Simulation summary

CH₂OH(a) → CH₂(a) + OH(a) on the iridium (100) surface
functional: non-spin-polarized r²SCAN+rVV10//rev-vdW-DF2 in VASP
remark: the same calculation in rev-vdW-DF2 missed its lab check; these minima needn't be the lowest
forward E_b with the local minimum just ahead of the TS on the path as initial state: 0.605 eV
activation energy for the back reaction from the local minimum just after the saddle point: 1.406 eV

reaction CNH* → NH* + C* on D023-ZrAl3(110)
functional: non-spin-polarized r²SCAN+rVV10//rev-vdW-DF2 in VASP
remark: the same calculation in rev-vdW-DF2 missed its lab check; these minima needn't be the lowest
forward E_b with the local minimum just ahead of the TS on the path as initial state: 0.508 eV
activation energy for the back reaction from the local minimum just after the saddle point: 0.950 eV